Calculated properties

1. MFM capacitor at V = 0 (film: Pca21 Hf₀.₅Zr₀.₅O₂ (001), both electrodes: TiN (111) with Ti termination), 8 cation planes thick, ordered alloy, rock-salt TiN strained to fit the film, abrupt single-domain model, polarization counted from cubic fluorite, with 1 O removed for each outermost cation at its top interface, at the top electrode: spin-polarized r2SCAN+rVV10 on geometries relaxed without spin (remark: the same calculation in r2SCAN+rVV10 missed its lab check; a band edge is near the Fermi level in r2SCAN+rVV10, so carriers may spill into the film; includes any change in the interface's bonding) electron barrier change ΔΦ_n upon polarization switching (away from the electrode minus toward it) 0.91 eV
2. a shorted capacitor of polar (Pca21) Hf0.5Zr0.5O2 (111) between Ru(0001) electrodes, 6 cation planes thick, ordered alloy, hcp Ru strained to fit the film, abrupt single-domain model, polarization counted from cubic fluorite, with 1/2 O removed and 1/2 F added for each outermost cation at its top interface, at the bottom electrode: LDA on r2SCAN+rVV10 geometries (remark: the same calculation in r2SCAN+rVV10 missed its lab check; includes any change in the interface's bonding) electron barrier change ΔΦ_n upon polarization switching (away from the electrode minus toward it) -0.24 eV
3. polar orthorhombic Hf₀.₅Zr₀.₅O₂(111) thin film (space group Pca2_1) with aluminum (111) top and bottom electrodes shorted together, thickness = 6 cation planes, ordered alloy configuration, misfit strain applied to the fcc Al electrodes, abrupt interfaces and a single domain assumed, polarization w.r.t. nonpolar cubic fluorite: PBEsol with a finer k-mesh on r2SCAN+rVV10 geometries (remark: the same calculation in r2SCAN+rVV10 missed its lab check; includes any change in the interface's bonding) electron barrier change ΔΦ_n upon polarization switching (away from the electrode minus toward it) -0.09 eV
4. SrRuO₃/t-PbTiO₃ (P4mm)/SrRuO₃ (001) junction with SrO-terminated electrodes at zero bias (short circuit), single-domain TiO₂-terminated slab at -2% biaxial misfit strain, 17 cation layers thick, cubic perovskite SrRuO₃ constrained to the slab's in-plane lattice, abrupt contacts: RPBE on r2SCAN+rVV10 geometries (remark: the same calculation in r2SCAN+rVV10 missed its lab check; sensitive to spin; carriers spilled into the film in r2SCAN+rVV10, so barriers and fields reflect a pinned band edge, not the interface; includes any change in the interface's bonding) electron barrier change ΔΦ_n upon polarization switching (away from the electrode minus toward it) 1.99 eV
5. SrRuO₃/t-BaTiO₃ (P4mm)/SrRuO₃ (001) junction with RuO₂-terminated electrodes at zero bias (short circuit), 21 cation-containing layers, BaO facing the electrodes, cubic SrRuO₃ perovskite strained into registry with the film, atomically abrupt, monodomain: PBEsol with a finer k-mesh on r2SCAN+rVV10 geometries (remark: the same calculation in r2SCAN+rVV10 missed its lab check; sensitive to spin; a band edge is near the Fermi level in r2SCAN+rVV10, so carriers may spill into the film; includes any change in the interface's bonding) electron barrier change ΔΦ_n upon polarization switching (away from the electrode minus toward it) 0.76 eV
6. Pt(111)/wz-Al₀.₆₇Sc₀.₃₃N(0001)/Pt(111) heterostructure under short-circuit conditions, 8 cation planes thick, ordered alloy with zigzag chains of the rarer cation, fcc Pt strained to fit the film, abrupt single-domain model, with 1/3 N removed for each outermost cation at its top interface, at the bottom electrode: LDA on r2SCAN+rVV10 geometries (remark: the same calculation in r2SCAN+rVV10 missed its lab check; a band edge may be pinned at the Fermi level; includes any change in the interface's bonding) electron barrier change ΔΦ_n upon polarization switching (away from the electrode minus toward it) -0.52 eV
7. tetragonal PbTiO₃(001) thin film (space group P4mm) with platinum (001) top and bottom electrodes shorted together, 17 cation planes thick, ending in TiO2, fcc Pt strained to fit the film, abrupt single-domain model, with Hf in place of all the outermost cations at its top interface, at the bottom electrode: TASK on r2SCAN+rVV10 geometries (remark: the same calculation in r2SCAN+rVV10 missed its lab check; includes any change in the interface's bonding) electron barrier change ΔΦ_n upon polarization switching (away from the electrode minus toward it) 0.67 eV
8. short-circuited metal-ferroelectric-metal capacitor with (001)-oriented Pca21 HfO₂ and RhAl(110) electrodes, 8 cation layers, mismatch taken up by straining the CsCl-type RhAl, abrupt interfaces, no domain walls, P = 0 taken at cubic fluorite: LDA on r2SCAN+rVV10 geometries (remark: the same calculation in r2SCAN+rVV10 missed its lab check; includes any change in the interface's bonding) electron barrier change ΔΦ_n upon polarization switching (away from the electrode minus toward it) -0.34 eV
9. MFM capacitor of P4mm-phase BaTiO₃ (001) with its O-terminated RuO₂(110) top and bottom electrodes shorted, 11 cation planes thick, ending in BaO, rutile RuO2 strained to fit the film, single domain: PBEsol on r2SCAN+rVV10 geometries (remark: the same calculation in r2SCAN+rVV10 missed its lab check; an interface reacted; sensitive to spin; includes any change in the interface's bonding) electron barrier change ΔΦ_n upon polarization switching (away from the electrode minus toward it) 0.07 eV
10. shorted HfO₂-based FeCAP (Pca21 phase, (111) orientation) with CoSi₂(111) electrodes terminated by silicon, 6 cation layers thick, fluorite-type CoSi₂ strained to match the film, abrupt interfaces, single domain, polarization relative to cubic fluorite: RPBE on r2SCAN+rVV10 geometries (remark: the same calculation in r2SCAN+rVV10 missed its lab check; the electrode is strained by up to 5.3%; includes any change in the interface's bonding) electron barrier change ΔΦ_n upon polarization switching (away from the electrode minus toward it) -0.28 eV
11. a shorted capacitor of tetragonal (P4mm) BaTiO3 (001) between Ru-ended RuAl(001) electrodes, 16 cation planes thick, ending in TiO2 below and BaO above, CsCl-type RuAl strained to fit the film, abrupt single-domain model, at the top electrode: PBEsol on r2SCAN+rVV10 geometries (remark: the same calculation in r2SCAN+rVV10 missed its lab check; the electrode is strained by up to 5.9%; carriers spilled into the film in r2SCAN+rVV10, so barriers and fields reflect a pinned band edge, not the interface; includes any change in the interface's bonding) electron barrier change ΔΦ_n upon polarization switching (away from the electrode minus toward it) 0.04 eV
12. Al(111)/wz-Al₀.₆₇Sc₀.₃₃N(0001)/Al(111) heterostructure under short-circuit conditions, 8 cation planes thick, ordered alloy with zigzag chains of the rarer cation, fcc Al strained to fit the film, abrupt single-domain model, with 1 N added for each outermost cation at its top interface, at the top electrode: r2SCAN+rVV10 (remark: this method missed its lab check; an electrode reconstructed; a band edge is near the Fermi level in r2SCAN+rVV10, so carriers may spill into the film; includes any change in the interface's bonding) electron barrier change ΔΦ_n upon polarization switching (away from the electrode minus toward it) 1.48 eV, change in electron barrier height on polarisation reversal (away from the electrode minus towards it, rescaled to a thick film) 1.56 eV, λ_eff 0.065 angstrom
13. short-circuited SrVO₃(001)/HfO₂(001)/SrVO₃(001) capacitor with a polar Pca2_1 film and SrO-terminated electrodes, 8 cation planes thick, cubic perovskite SrVO3 strained to fit the film, abrupt single-domain model, polarization counted from cubic fluorite: spin-polarized r2SCAN+rVV10 on geometries relaxed without spin (remark: the same calculation in r2SCAN+rVV10 missed its lab check; the electrode is strained by up to 7.2%; sensitive to spin; includes any change in the interface's bonding) electron barrier change ΔΦ_n upon polarization switching (away from the electrode minus toward it) -0.51 eV
14. a shorted capacitor of wurtzite Ga0.67Sc0.33N (0001) between N-ended TaN(111) electrodes, 8 cation planes thick, ordered alloy with zigzag chains of the rarer cation, rock-salt TaN strained to fit the film, abrupt single-domain model: r2SCAN+rVV10 (remark: this method missed its lab check; the electrode is strained by up to 6.5%; an electrode reconstructed; includes any change in the interface's bonding) electron barrier change ΔΦ_n upon polarization switching (away from the electrode minus toward it) 0.32 eV, change in electron barrier height on polarisation reversal (away from the electrode minus towards it, rescaled to a thick film) 0.32 eV, λ_eff 0.012 angstrom
15. SrVO₃/t-KNbO₃ (P4mm)/SrVO₃ (001) junction with VO₂-terminated electrodes at zero bias (short circuit), 17 cation-containing layers, KO facing the electrodes, cubic SrVO₃ perovskite strained into registry with the film, atomically abrupt, monodomain: PBEsol on r2SCAN+rVV10 geometries (remark: the same calculation in r2SCAN+rVV10 missed its lab check; sensitive to the k-mesh; sensitive to spin; carriers spilled into the film in r2SCAN+rVV10, so barriers and fields reflect a pinned band edge, not the interface; includes any change in the interface's bonding) electron barrier change ΔΦ_n upon polarization switching (away from the electrode minus toward it) 0.18 eV
16. a shorted capacitor of polar (Pca21) Hf0.5Zr0.5O2 (001) between Mo(110) electrodes, 8 cation planes thick, ordered alloy, at -1% biaxial strain, bcc Mo strained to fit the film, abrupt single-domain model, polarization counted from cubic fluorite: TASK on r2SCAN+rVV10 geometries (remark: the same calculation in r2SCAN+rVV10 missed its lab check; includes any change in the interface's bonding) electron barrier change ΔΦ_n upon polarization switching (away from the electrode minus toward it) 0.01 eV